rhombohedral AuIn2Sn2Sb in R-3m, neutral point defect Sn_i, simulation box of 24 atoms by PBEsol (remark: doubtful: the cells may differ in a second way, such as a distortion that only some of them made, so their differences needn't come from the stated change) → mean density of states in a window of roughly ±0.4 eV centred on EF 0.434 states/eV per atom
triclinic ScSe2 in P-1 by HSE06+D3 → average volume per atom 25 Å³ per atom
Si8P7N in Cm by HSE06 → E_onset (α = 10 μm⁻¹) 2.287 eV, spectral reflectance at 589 nm 32.88 %, refractive index n (λ = 589 nm) 3.667, extinction coefficient k at 589 nm 0.268, refractive index n (λ = 193 nm) 2.430, extinction coefficient k at 193 nm 2.641
orthorhombic Ca2Cu4AlGe3 in C222, point defect Fe_Cu (site 2 of 3), 1-in-12 replacement by r2SCAN+rVV10 → mean density of states in a window of roughly ±0.4 eV centred on EF 0.383 states/eV per atom, degree of spin polarisation around EF -2.61 %, max. atomic spin moment ms 2.734 μ_B
monoclinic Ti3V2C5 in C2/m by PET-OMAD-S (machine-learned potential) → formation energy per atom -0.8 eV/atom
rhombohedral W6Ag in R-3, (10-10)-oriented surface, 3.4 Å thick film by mTASK → electron work function 4.1 eV
NiAs-type TiSe by optB86b-vdW → mean density of states in a window of roughly ±0.4 eV centred on EF 0.717 states/eV per atom
hexagonal TiCuAl in P-6m2, (11-20)-oriented surface, 4.2 Å thick film by r2SCAN+rVV10 → electron work function 4.5 eV
cubic Pd7Ag in Fm-3m, neutral point defect V_Ag, 32-atom simulation cell, Ag-rich chemical potentials by PET-OMat-S (machine-learned potential) → energy of formation 1.2 eV
Ag5Al in P-3m1 by r²SCAN → mean density of states in a window of roughly ±0.2 eV centred on EF 0.254 states/eV per atom
trigonal Co5Pd in P-3m1, (11-20)-oriented surface, 7.6 Å thick film by r²SCAN → surface formation energy 2.1 J/m²
trigonal PdPt2NiGe2 in P3m1 by BEEF-vdW → calculated band-gap energy 0.0 eV